Calculated properties

According to DFT (r2SCAN), Na on Al's site at the threading screw (c-type) dislocation in AlN [P63mc] (Burgers vector [0001], line along [0001], lowest core structure found, one defect per 10.0 Å of line) has a distance between sodium and its closest atom in the bulk, charge -2 of 2.18 angstrom and a net charge on the sodium atom from Löwdin population analysis, for the bulk defect with total charge -2 of 0.81 e.